DFT results

Al2NiCo in P4/mmm, #123 by DFT (LDA) => DOS within ~0.2 eV of EF 0.546 states/eV per atom, Fermi velocity averaged over the Fermi surface 3.960 10⁵ m/s
NiSi, (100) film, about 8 Å thick, with Ge for the outermost Si by DFT (LDA) => DOS within ~0.2 eV of EF 0.557 states/eV per atom